- Hf7Ba2O16 (R-3), temperature: 600 K: r2SCAN meta-GGA cutoff frequency for 50% of the phonon heat transport in 100 nm grains 68 cm-1, cutoff frequency for 90% of the phonon heat transport in 100 nm grains 235 cm-1
- ilmenite SnCdO3 (R-3), temperature: 600 K: r2SCAN meta-GGA cutoff frequency for 50% of the phonon heat transport in 100 nm grains 67 cm-1, cutoff frequency for 90% of the phonon heat transport in 100 nm grains 189 cm-1